compound; space group; functional; E_form [eV per atom]
L10 FePd; P4/mmm; PET-OMat-S (machine-learned potential); -0.06